compound; symmetry; case; functional; result
cubic Ca₃PCl₃; -; Ge at the P position, 1 in 4; DFT-PBE; energy of substitution 2.80 eV
Ga₃Al₂P₂As₃(112̄0) surface; R3m; 4.0 Å film; DFT-PBE; valence band maximum below the vacuum level 5.49 eV